With HSE06 with spin–orbit coupling, we obtain for holes in Na5ReO6 [C2/m] (remark: The holes are so heavy that they may hop rather than move in bands, which the calculation assumes) a thermoelectric power (TEP) at 900 K with doping of 1e+18 per cubic centimetre of 937 μV K⁻¹, a thermoelectric power (TEP) at 900 K with doping of 1e+19 per cubic centimetre of 739 μV K⁻¹, a thermoelectric power (TEP) at 900 K with doping of 1e+20 per cubic centimetre of 541 μV K⁻¹ and a thermoelectric power (TEP) at 900 K with doping of 1e+21 per cubic centimetre of 342 μV K⁻¹.
With r2SCAN with spin–orbit coupling, we obtain for electrons in Ba3LaScS6 [R-3c] a thermoelectric power (TEP) at 900 K with doping of 1e+18 per cubic centimetre of -722 μV K⁻¹, a thermoelectric power (TEP) at 900 K with doping of 1e+19 per cubic centimetre of -524 μV K⁻¹, a thermoelectric power (TEP) at 900 K with doping of 1e+20 per cubic centimetre of -324 μV K⁻¹ and a thermoelectric power (TEP) at 900 K with doping of 1e+21 per cubic centimetre of -110 μV K⁻¹.
Calculations on electrons in La2O2(O2) [C2/m] with HSE06 with spin–orbit coupling yield a thermoelectric power (TEP) at 900 K with doping of 1e+18 per cubic centimetre of -684 μV K⁻¹, a thermoelectric power (TEP) at 900 K with doping of 1e+19 per cubic centimetre of -486 μV K⁻¹, a thermoelectric power (TEP) at 900 K with doping of 1e+20 per cubic centimetre of -293 μV K⁻¹ and a thermoelectric power (TEP) at 900 K with doping of 1e+21 per cubic centimetre of -127 μV K⁻¹.
Calculations on mobile electrons in K4ZnAs2 [R-3m] with HSE06 with spin–orbit coupling yield a thermoelectric power (TEP) at 900 K with doping of 1e+18 per cubic centimetre of -464 μV K⁻¹, a thermoelectric power (TEP) at 900 K with doping of 1e+19 per cubic centimetre of -270 μV K⁻¹ and a thermoelectric power (TEP) at 900 K with doping of 1e+20 per cubic centimetre of -107 μV K⁻¹.
With r2SCAN with spin–orbit coupling, we obtain for electrons in Cu2InAlSe4 [I-4] (remark: The undoped crystal's own electrons and holes change the coefficient by 10 μV/K or more up to 10¹⁸ per cm³ at 900 K, and the second set's often at heavier doping and lower temperature too. Those values hang on the gap, and on giving electrons and holes the same relaxation time. r2SCAN usually makes a gap too narrow. HSE06 gives these bands a gap of 1.42 eV) a thermoelectric power (TEP) at 900 K with doping of 1e+18 per cubic centimetre of -303 μV K⁻¹, a thermoelectric power (TEP) at 900 K with doping of 1e+19 per cubic centimetre of -186 μV K⁻¹ and a thermoelectric power (TEP) at 900 K with doping of 1e+20 per cubic centimetre of -76 μV K⁻¹.
With HSE06 with spin–orbit coupling, we obtain for holes in NaLuS2 [R-3m] a thermoelectric power (TEP) at 900 K with doping of 1e+18 per cubic centimetre of 711 μV K⁻¹, a thermoelectric power (TEP) at 900 K with doping of 1e+19 per cubic centimetre of 513 μV K⁻¹, a thermoelectric power (TEP) at 900 K with doping of 1e+20 per cubic centimetre of 322 μV K⁻¹ and a thermoelectric power (TEP) at 900 K with doping of 1e+21 per cubic centimetre of 158 μV K⁻¹.
Calculations on electrons in CaAl2O4 [P63] with r2SCAN with spin–orbit coupling yield a thermoelectric power (TEP) at 900 K with doping of 1e+18 per cubic centimetre of -534 μV K⁻¹, a thermoelectric power (TEP) at 900 K with doping of 1e+19 per cubic centimetre of -337 μV K⁻¹ and a thermoelectric power (TEP) at 900 K with doping of 1e+20 per cubic centimetre of -156 μV K⁻¹.
With r2SCAN with spin–orbit coupling, we obtain for holes in SrY2Si2S8 [Cc] (remark: The holes are so heavy that they may hop rather than move in bands, which the calculation assumes) a thermoelectric power (TEP) at 900 K with doping of 1e+18 per cubic centimetre of 785 μV K⁻¹, a thermoelectric power (TEP) at 900 K with doping of 1e+19 per cubic centimetre of 587 μV K⁻¹, a thermoelectric power (TEP) at 900 K with doping of 1e+20 per cubic centimetre of 389 μV K⁻¹ and a thermoelectric power (TEP) at 900 K with doping of 1e+21 per cubic centimetre of 194 μV K⁻¹.
With HSE06 with spin–orbit coupling, we obtain for mobile electrons in La2ZnTiO6 [P21/c] a thermoelectric power (TEP) at 900 K with doping of 1e+18 per cubic centimetre of -821 μV K⁻¹, a thermoelectric power (TEP) at 900 K with doping of 1e+19 per cubic centimetre of -622 μV K⁻¹, a thermoelectric power (TEP) at 900 K with doping of 1e+20 per cubic centimetre of -424 μV K⁻¹ and a thermoelectric power (TEP) at 900 K with doping of 1e+21 per cubic centimetre of -228 μV K⁻¹.
With r2SCAN with spin–orbit coupling, we obtain for holes in Ag2HgGeTeS3 [Cm] (remark: The undoped crystal's own electrons and holes change the coefficient by 10 μV/K or more up to 10¹⁸ per cm³ at 300 K, up to 10¹⁹ at 600 K and up to 10²⁰ at 900 K, and the second set's often at heavier doping and lower temperature too. Those values, of which some even have their sign reversed, hang on the gap, and on giving electrons and holes the same relaxation time. r2SCAN usually makes a gap too narrow. HSE06 gives these bands a gap of 0.80 eV) a thermoelectric power (TEP) at 900 K with doping of 1e+18 per cubic centimetre of -92 μV K⁻¹, a thermoelectric power (TEP) at 900 K with doping of 1e+19 per cubic centimetre of 5 μV K⁻¹, a thermoelectric power (TEP) at 900 K with doping of 1e+20 per cubic centimetre of 283 μV K⁻¹ and a thermoelectric power (TEP) at 900 K with doping of 1e+21 per cubic centimetre of 126 μV K⁻¹.
With r2SCAN with spin–orbit coupling, we obtain for mobile electrons in beta-BaZn2As2 [I4/mmm] (remark: The undoped crystal's own electrons and holes change the coefficient by 10 μV/K or more up to 10¹⁹ per cm³ at 300 K, up to 10¹⁹ at 600 K and up to 10²⁰ at 900 K, and the second set's often at heavier doping and lower temperature too. Those values hang on the overlap, and on giving electrons and holes the same relaxation time. r2SCAN can close a real gap. HSE06 gives these bands a gap of 0.27 eV) a thermoelectric power (TEP) at 900 K with doping of 1e+18 per cubic centimetre of -39 μV K⁻¹, a thermoelectric power (TEP) at 900 K with doping of 1e+19 per cubic centimetre of -57 μV K⁻¹ and a thermoelectric power (TEP) at 900 K with doping of 1e+20 per cubic centimetre of -111 μV K⁻¹.
With r2SCAN with spin–orbit coupling, we obtain for holes in Cd4BeS5 [I-4] a thermoelectric power (TEP) at 900 K with doping of 1e+18 per cubic centimetre of 756 μV K⁻¹, a thermoelectric power (TEP) at 900 K with doping of 1e+19 per cubic centimetre of 558 μV K⁻¹, a thermoelectric power (TEP) at 900 K with doping of 1e+20 per cubic centimetre of 361 μV K⁻¹ and a thermoelectric power (TEP) at 900 K with doping of 1e+21 per cubic centimetre of 171 μV K⁻¹.
Calculations on holes in La3Si3Cl2 [C2/m] with HSE06 with spin–orbit coupling yield a thermoelectric power (TEP) at 900 K with doping of 1e+18 per cubic centimetre of -22 μV K⁻¹, a thermoelectric power (TEP) at 900 K with doping of 1e+19 per cubic centimetre of -22 μV K⁻¹, a thermoelectric power (TEP) at 900 K with doping of 1e+20 per cubic centimetre of -22 μV K⁻¹ and a thermoelectric power (TEP) at 900 K with doping of 1e+21 per cubic centimetre of -31 μV K⁻¹.
With r2SCAN with spin–orbit coupling, we obtain for mobile electrons in SmCuSn [P63mc] (remark: The undoped crystal's own electrons and holes change the coefficient by 10 μV/K or more up to 10²¹ per cm³ at 300 K, up to 10²¹ at 600 K and up to 10²¹ at 900 K, and the second set's often at heavier doping and lower temperature too. Those values hang on the overlap, and on giving electrons and holes the same relaxation time. r2SCAN can close a real gap. In the DFT code and without spin-orbit coupling, HSE06 gives these bands no gap) a thermoelectric power (TEP) at 900 K with doping of 1e+18 per cubic centimetre of -33 μV K⁻¹, a thermoelectric power (TEP) at 900 K with doping of 1e+19 per cubic centimetre of -33 μV K⁻¹, a thermoelectric power (TEP) at 900 K with doping of 1e+20 per cubic centimetre of -36 μV K⁻¹ and a thermoelectric power (TEP) at 900 K with doping of 1e+21 per cubic centimetre of -45 μV K⁻¹.
With HSE06 with spin–orbit coupling, we obtain for holes in Na3P3O6N3H3·H2O [C2] (remark: The holes are so heavy that they may hop rather than move in bands, which the calculation assumes) a thermoelectric power (TEP) at 900 K with doping of 1e+18 per cubic centimetre of 797 μV K⁻¹, a thermoelectric power (TEP) at 900 K with doping of 1e+19 per cubic centimetre of 599 μV K⁻¹, a thermoelectric power (TEP) at 900 K with doping of 1e+20 per cubic centimetre of 400 μV K⁻¹ and a thermoelectric power (TEP) at 900 K with doping of 1e+21 per cubic centimetre of 202 μV K⁻¹.
With HSE06 hybrid DFT, we obtain for holes in PrBi2O4I [P4/mmm] a thermoelectric power (TEP) at 900 K with doping of 1e+18 per cubic centimetre of 736 μV K⁻¹, a thermoelectric power (TEP) at 900 K with doping of 1e+19 per cubic centimetre of 538 μV K⁻¹, a thermoelectric power (TEP) at 900 K with doping of 1e+20 per cubic centimetre of 341 μV K⁻¹ and a thermoelectric power (TEP) at 900 K with doping of 1e+21 per cubic centimetre of 163 μV K⁻¹.
Calculations on holes in CaSnN2 [R-3m] with HSE06 with spin–orbit coupling yield a thermoelectric power (TEP) at 900 K with doping of 1e+18 per cubic centimetre of 822 μV K⁻¹, a thermoelectric power (TEP) at 900 K with doping of 1e+19 per cubic centimetre of 624 μV K⁻¹, a thermoelectric power (TEP) at 900 K with doping of 1e+20 per cubic centimetre of 426 μV K⁻¹ and a thermoelectric power (TEP) at 900 K with doping of 1e+21 per cubic centimetre of 234 μV K⁻¹.
With HSE06 with spin–orbit coupling, we obtain for holes in CaIn2As2 [R-3m] a thermoelectric power (TEP) at 900 K with doping of 1e+18 per cubic centimetre of 196 μV K⁻¹, a thermoelectric power (TEP) at 900 K with doping of 1e+19 per cubic centimetre of 267 μV K⁻¹ and a thermoelectric power (TEP) at 900 K with doping of 1e+20 per cubic centimetre of 111 μV K⁻¹.
With r2SCAN with spin–orbit coupling, we obtain for mobile electrons in LiIrSn4 [I4/mcm] (remark: The undoped crystal's own electrons and holes change the coefficient by 10 μV/K or more up to 10²¹ per cm³ at 300 K, up to 10²¹ at 600 K and up to 10²¹ at 900 K, and the second set's often at heavier doping and lower temperature too. Those values hang on the overlap, and on giving electrons and holes the same relaxation time. HSE06 gives these bands no gap) a thermoelectric power (TEP) at 900 K with doping of 1e+18 per cubic centimetre of -14 μV K⁻¹, a thermoelectric power (TEP) at 900 K with doping of 1e+19 per cubic centimetre of -14 μV K⁻¹, a thermoelectric power (TEP) at 900 K with doping of 1e+20 per cubic centimetre of -17 μV K⁻¹ and a thermoelectric power (TEP) at 900 K with doping of 1e+21 per cubic centimetre of -35 μV K⁻¹.
With HSE06 with spin–orbit coupling, we obtain for mobile electrons in TaB [Cmcm] a thermoelectric power (TEP) at 900 K with doping of 1e+18 per cubic centimetre of -33 μV K⁻¹, a thermoelectric power (TEP) at 900 K with doping of 1e+19 per cubic centimetre of -33 μV K⁻¹, a thermoelectric power (TEP) at 900 K with doping of 1e+20 per cubic centimetre of -33 μV K⁻¹ and a thermoelectric power (TEP) at 900 K with doping of 1e+21 per cubic centimetre of -32 μV K⁻¹.
Calculations on holes in ZnSbF7 [Imma] with r2SCAN with spin–orbit coupling yield a thermoelectric power (TEP) at 900 K with doping of 1e+18 per cubic centimetre of 750 μV K⁻¹, a thermoelectric power (TEP) at 900 K with doping of 1e+19 per cubic centimetre of 552 μV K⁻¹, a thermoelectric power (TEP) at 900 K with doping of 1e+20 per cubic centimetre of 354 μV K⁻¹ and a thermoelectric power (TEP) at 900 K with doping of 1e+21 per cubic centimetre of 160 μV K⁻¹.
Calculations on mobile electrons in HgMoO4 [C2/c] with HSE06 with spin–orbit coupling yield a thermoelectric power (TEP) at 900 K with doping of 1e+18 per cubic centimetre of -770 μV K⁻¹, a thermoelectric power (TEP) at 900 K with doping of 1e+19 per cubic centimetre of -572 μV K⁻¹, a thermoelectric power (TEP) at 900 K with doping of 1e+20 per cubic centimetre of -375 μV K⁻¹ and a thermoelectric power (TEP) at 900 K with doping of 1e+21 per cubic centimetre of -185 μV K⁻¹.
Calculations on mobile electrons in GaSbS3 [Pnma] with HSE06 with spin–orbit coupling yield a thermoelectric power (TEP) at 900 K with doping of 1e+18 per cubic centimetre of -593 μV K⁻¹, a thermoelectric power (TEP) at 900 K with doping of 1e+19 per cubic centimetre of -396 μV K⁻¹, a thermoelectric power (TEP) at 900 K with doping of 1e+20 per cubic centimetre of -210 μV K⁻¹ and a thermoelectric power (TEP) at 900 K with doping of 1e+21 per cubic centimetre of -82 μV K⁻¹.
Calculations on holes in GaAlS3 [Cc] with r2SCAN with spin–orbit coupling yield a thermoelectric power (TEP) at 900 K with doping of 1e+18 per cubic centimetre of 762 μV K⁻¹, a thermoelectric power (TEP) at 900 K with doping of 1e+19 per cubic centimetre of 564 μV K⁻¹, a thermoelectric power (TEP) at 900 K with doping of 1e+20 per cubic centimetre of 366 μV K⁻¹ and a thermoelectric power (TEP) at 900 K with doping of 1e+21 per cubic centimetre of 169 μV K⁻¹.
Calculations on electrons in K6Si2O7 [P21/c] with r2SCAN with spin–orbit coupling yield a thermoelectric power (TEP) at 900 K with doping of 1e+18 per cubic centimetre of -545 μV K⁻¹, a thermoelectric power (TEP) at 900 K with doping of 1e+19 per cubic centimetre of -348 μV K⁻¹ and a thermoelectric power (TEP) at 900 K with doping of 1e+20 per cubic centimetre of -165 μV K⁻¹.
Calculations on holes in PbZrO3 [R-3c] with HSE06 with spin–orbit coupling yield a thermoelectric power (TEP) at 900 K with doping of 1e+18 per cubic centimetre of 706 μV K⁻¹, a thermoelectric power (TEP) at 900 K with doping of 1e+19 per cubic centimetre of 508 μV K⁻¹, a thermoelectric power (TEP) at 900 K with doping of 1e+20 per cubic centimetre of 313 μV K⁻¹ and a thermoelectric power (TEP) at 900 K with doping of 1e+21 per cubic centimetre of 138 μV K⁻¹.
Calculations on holes in C2H2BrN3Zn [P21/c] with r2SCAN with spin–orbit coupling (remark: The holes are so heavy that they may hop rather than move in bands, which the calculation assumes) yield a thermoelectric power (TEP) at 900 K with doping of 1e+18 per cubic centimetre of 824 μV K⁻¹, a thermoelectric power (TEP) at 900 K with doping of 1e+19 per cubic centimetre of 626 μV K⁻¹, a thermoelectric power (TEP) at 900 K with doping of 1e+20 per cubic centimetre of 427 μV K⁻¹ and a thermoelectric power (TEP) at 900 K with doping of 1e+21 per cubic centimetre of 227 μV K⁻¹.
With HSE06 with spin–orbit coupling, we obtain for holes in Y2TiSnO7 [Imma] a thermoelectric power (TEP) at 900 K with doping of 1e+18 per cubic centimetre of 812 μV K⁻¹, a thermoelectric power (TEP) at 900 K with doping of 1e+19 per cubic centimetre of 614 μV K⁻¹, a thermoelectric power (TEP) at 900 K with doping of 1e+20 per cubic centimetre of 417 μV K⁻¹ and a thermoelectric power (TEP) at 900 K with doping of 1e+21 per cubic centimetre of 230 μV K⁻¹.
Calculations on mobile electrons in W2NiB2 [Immm] with r2SCAN with spin–orbit coupling (remark: The undoped crystal's own electrons and holes change the coefficient by 10 μV/K or more up to 10²¹ per cm³ at 300 K, up to 10²¹ at 600 K and up to 10²¹ at 900 K, and the second set's often at heavier doping and lower temperature too. Those values, of which some even have their sign reversed, hang on the overlap, and on giving electrons and holes the same relaxation time. r2SCAN can close a real gap. HSE06 gives these bands no gap) yield a thermoelectric power (TEP) at 900 K with doping of 1e+18 per cubic centimetre of 15 μV K⁻¹, a thermoelectric power (TEP) at 900 K with doping of 1e+19 per cubic centimetre of 15 μV K⁻¹, a thermoelectric power (TEP) at 900 K with doping of 1e+20 per cubic centimetre of 13 μV K⁻¹ and a thermoelectric power (TEP) at 900 K with doping of 1e+21 per cubic centimetre of -4 μV K⁻¹.
Calculations on holes in Ga4TiO8 [C2/m] with r2SCAN with spin–orbit coupling (remark: The holes are so heavy that they may hop rather than move in bands, which the calculation assumes) yield a thermoelectric power (TEP) at 900 K with doping of 1e+18 per cubic centimetre of 856 μV K⁻¹, a thermoelectric power (TEP) at 900 K with doping of 1e+19 per cubic centimetre of 658 μV K⁻¹, a thermoelectric power (TEP) at 900 K with doping of 1e+20 per cubic centimetre of 460 μV K⁻¹ and a thermoelectric power (TEP) at 900 K with doping of 1e+21 per cubic centimetre of 266 μV K⁻¹.
With HSE06 with spin–orbit coupling, we obtain for holes in tetragonal ZrOS [P4/nmm] a thermoelectric power (TEP) at 900 K with doping of 1e+18 per cubic centimetre of 638 μV K⁻¹, a thermoelectric power (TEP) at 900 K with doping of 1e+19 per cubic centimetre of 441 μV K⁻¹, a thermoelectric power (TEP) at 900 K with doping of 1e+20 per cubic centimetre of 253 μV K⁻¹ and a thermoelectric power (TEP) at 900 K with doping of 1e+21 per cubic centimetre of 100 μV K⁻¹.
Calculations on holes in Cs3Mg2Cl7 [I4/mmm] with HSE06 with spin–orbit coupling (remark: The holes are so heavy that they may hop rather than move in bands, which the calculation assumes) yield a thermoelectric power (TEP) at 900 K with doping of 1e+18 per cubic centimetre of 851 μV K⁻¹, a thermoelectric power (TEP) at 900 K with doping of 1e+19 per cubic centimetre of 652 μV K⁻¹, a thermoelectric power (TEP) at 900 K with doping of 1e+20 per cubic centimetre of 454 μV K⁻¹ and a thermoelectric power (TEP) at 900 K with doping of 1e+21 per cubic centimetre of 255 μV K⁻¹.